Computed values

When a (110) surface slab of WCr3 (~8 Å thick, outermost Cr replaced by Fe) is calculated with DFT (LDA), the workfunction is 5.11 eV.